DFT results

cubic HfO₂ (Fm3̄m); WC; relative energy E_rel (reference: P21/c structure): 60.55 meV/atom